DFT results

* B11 TiAu [P4/nmm], Ag substituting for Au, 6.25% Ag: mBEEF DOS within ~0.4 eV of E<sub>F</sub> 0.543 states/eV per atom